Calculated properties

Crystal & Symmetry & Method & Mean bond length between the Si site and its 5 nearest neighbours [Å] \\
\hline
Si6C5 & C2/m & DFT-PBEsol & 2.041 \\